Calculated properties

## threefold-coordinated Si atom with one dangling bond and three C neighbours, near the interface between SiO2 and 4H-SiC(11-20), 0.8 Å into the 4H-SiC from interface 1, total charge 0, reaction: Si-H + H2O → Si-OH + H2
r2SCAN+rVV10 results
remark: one path at one site in one model; the reactants have a lower arrangement; the products have a lower arrangement; not checked against measurements
energy of reaction (final minus initial state): 1.20 eV